ordered Hf0.5Zr0.5O2 (#59), neutral O vacancy defect (Vac(O)) (site 3 of 4), 48 atoms per supercell by DFT-PBE => calculated widest gap in the density of states around E_F 2.600 eV, calculated E_gap (HOMO-LUMO) 1.347 eV
CaKCO3F (#187), Na substituting for K (Na(K)), 1/4 substitution by HSE06@PBE => calculated widest gap in the density of states around E_F 6.075 eV, calculated E_gap (HOMO-LUMO) 6.075 eV
bixbyite diindium trioxide by PBE+D3 => calculated widest gap in the density of states around E_F 0.875 eV, calculated E_gap (HOMO-LUMO) 0.875 eV; vs experimental value: band gap 2.8 eV (cubic, direct)
Ge2PBr, neutral P antisite on the Br site (P(Br)) in a sheet, biaxial strain ε_∥ = +2%, cell size 32 atoms by DFT-PBE => calculated widest gap in the density of states around E_F 0.658 eV, calculated E_gap (HOMO-LUMO) 0.658 eV